Simulation summary

Hg4BeS5 in I-4, (100) surface by r2SCAN meta-GGA -> E<sub>surf</sub> 0.27 J m-2
Tl2Cu2SnTe4 in Fmm2, (010) surface by r2SCAN+rVV10 -> E<sub>surf</sub> 0.33 J m-2
alpha-silicon nitride(10-11) in P31c by r2SCAN+rVV10 (remark: may be polar) -> E<sub>surf</sub> 3.21 J m-2 [expt.: Si3N4 (phase not stated): mean surface energy 1.8 J/m² (clean powder)]
Hf2Zr2C3 in C2/m, (201) surface by r2SCAN meta-GGA -> E<sub>surf</sub> 2.35 J m-2
ZrSn<sub>4</sub>O<sub>10</sub>(-112) in P-1 by r2SCAN meta-GGA -> E<sub>surf</sub> 1.35 J m-2
LiGaSi<sub>2</sub>Se<sub>6</sub>(010) in Cc by r2SCAN meta-GGA -> E<sub>surf</sub> 0.31 J m-2
Sc2PdAl in P4/mmm, (102) surface by r2SCAN meta-GGA -> E<sub>surf</sub> 1.33 J m-2
VFe<sub>14</sub>Al(001) in Cmmm by r2SCAN meta-GGA -> E<sub>surf</sub> 2.41 J m-2
Y<sub>3</sub>Hf<sub>2</sub>N<sub>4</sub>(101) in C2/m by r2SCAN meta-GGA -> E<sub>surf</sub> 1.49 J m-2
AgCu<sub>2</sub>SbS<sub>4</sub>(102) in I-4 by r2SCAN+rVV10 -> E<sub>surf</sub> 0.47 J m-2
PbNbO<sub>3</sub>(130) in Imma by r2SCAN meta-GGA -> E<sub>surf</sub> 0.49 J m-2
K2N2Cl in C2/m, (11-2) surface by r2SCAN+rVV10 (remark: perhaps lowered by a distortion) -> E<sub>surf</sub> 0.44 J m-2
CuIn<sub>5</sub>Se<sub>4</sub>S<sub>4</sub>(001) in P-42m by r2SCAN meta-GGA -> E<sub>surf</sub> 0.22 J m-2
NaTaS<sub>5</sub>(100) in P2<sub>1</sub>/c by r2SCAN meta-GGA -> E<sub>surf</sub> 0.10 J m-2
ZnSO4 in Pnma, (011) surface by r2SCAN meta-GGA -> E<sub>surf</sub> 0.50 J m-2
perovskite GdTiO<sub>3</sub>(010) by r2SCAN+rVV10 -> E<sub>surf</sub> 1.77 J m-2
Ba3Nb4O12 in Im-3m, (411) surface by r2SCAN meta-GGA -> E<sub>surf</sub> 1.11 J m-2
CaSi<sub>2</sub>O<sub>5</sub>(100) in Pbam by r2SCAN meta-GGA (remark: perhaps lowered by a distortion) -> E<sub>surf</sub> 0.88 J m-2
TiIrGe(101) in Pnma by r2SCAN meta-GGA -> E<sub>surf</sub> 1.85 J m-2
Fe<sub>8</sub>Co<sub>2</sub>Ga(101) in C2/m by r2SCAN meta-GGA -> E<sub>surf</sub> 2.42 J m-2
rubidium difluoroiodate(203) in Pca2<sub>1</sub> by r2SCAN+rVV10 (remark: perhaps lowered by a distortion) -> E<sub>surf</sub> 0.38 J m-2
SnSbTe<sub>3</sub>(001) in P2<sub>1</sub>/m by r2SCAN+rVV10 -> E<sub>surf</sub> 0.18 J m-2
ZnAlON in Pmc21, (010) surface by r2SCAN+rVV10 -> E<sub>surf</sub> 1.95 J m-2
Sn<sub>2</sub>Te<sub>5</sub>(0001) in R-3m by r2SCAN meta-GGA -> E<sub>surf</sub> 0.05 J m-2
Sr<sub>2</sub>CuMnO<sub>3</sub>S(203) in P4/nmm by r2SCAN meta-GGA -> E<sub>surf</sub> 0.83 J m-2
YNiC<sub>2</sub>(211) in Amm2, NM calculation by r2SCAN meta-GGA -> E<sub>surf</sub> 1.77 J m-2
SrAlSiN<sub>3</sub>(100) in P2<sub>1</sub> by r2SCAN meta-GGA -> E<sub>surf</sub> 1.39 J m-2
CaLaCrMoO<sub>6</sub>(111) in Pc by r2SCAN meta-GGA (remark: may be polar) -> E<sub>surf</sub> 1.44 J m-2
SrMg(CO<sub>3</sub>)<sub>2</sub>(10-14) in R-3 by r2SCAN meta-GGA -> E<sub>surf</sub> 0.50 J m-2
V<sub>5</sub>Ge<sub>3</sub>(411) in I4/mcm by r2SCAN meta-GGA -> E<sub>surf</sub> 2.01 J m-2
RaGe<sub>4</sub>O<sub>9</sub>(11-21) in P321 by r2SCAN meta-GGA -> E<sub>surf</sub> 0.93 J m-2
Pb3Sn in P-4m2, (112) surface by r2SCAN meta-GGA -> E<sub>surf</sub> 0.27 J m-2